Calculated properties

r2SCAN run on monoclinic B₂F₄H₄Na₂ (space group C2) finished: density = 1.96 g/cm3, energy relative to competing phases = 12 meV/atom, cohesive energy Ec = 4.05 eV per atom
r2SCAN run on tetragonal F₆HfZn (space group P4₂/m) finished: static dielectric constant κ = 16
r2SCAN run on orthorhombic CaGaZn (space group Imm2) finished: solar absorptance αs (flat surface) = 42 %, −ε1/ε2 at 633 nm = 0.00, optical reflectivity at a wavelength of 633 nm = 58 %, visible light transmittance of a film 10 nm thick = 18 %
DD-r²SCANH with spin-orbit coupling run on monoclinic CdGe₂O₆Zn (space group C2/c) finished: lowest direct band-to-band transition energy minus band gap in DD-r2SCANH = 0.10 eV
r²SCAN+rVV10 with independent particles and r²SCAN+rVV10's gap run on orthorhombic GeTe (space group Pmc2₁) finished: IPA optical dielectric constant = 46.82, spread in the absorption edge across light polarizations = 0.30 eV [expt.: GeTe (R3m): electronic permittivity = 36 (295 K)]
r2SCAN run on tetragonal CaHfN₂ (space group P4/nmm), without spin polarization finished: density = 6.52 g/cm3, cohesive energy Ec = 6.12 eV per atom
r²SCAN+rVV10 run on rhombohedral BiNaSe₂ (space group R-3m) finished: volume = 26 Å3/atom
r²SCAN+rVV10 run on Ag3AsI6 (space group P-3) finished: density = 5.41 g/cm3, energy relative to competing phases = 11 meV/atom, cohesive energy Ec = 2.36 eV per atom
optB86b-vdW run on trigonal BrCl₄Ge (space group P-3) finished: volume = 36 Å3/atom
r2SCAN run on monoclinic O₆Sb₂Te (space group P2₁) finished: density = 5.70 g/cm3, energy relative to competing phases = 70 meV/atom, cohesive energy Ec = 3.99 eV per atom
r2SCAN run on ZrCuSi2 (space group P4/nmm) finished: total magnetic moment per atom = 0.0 μ_B/atom
r²SCAN+rVV10 run on rhombohedral Au₃CsK₂Sb₂ (space group R-3m) finished: static dielectric constant κ = 13
r2SCAN run on monoclinic BGa₃O₆ (space group Cm) finished: total magnetic moment per atom = 0.0 μ_B/atom
HSE06 run on orthorhombic GeNiZr (space group Pnma) finished: volume = 15 Å3/atom
PBEsol run on tetragonal LaSn₂Zn₂ (space group I4/mmm) finished: volume = 23 Å3/atom
r2SCAN run on monoclinic CsFNaO₃P (space group P2₁/m) finished: density = 3.49 g/cm3, energy relative to competing phases = 22 meV/atom, cohesive energy Ec = 4.65 eV per atom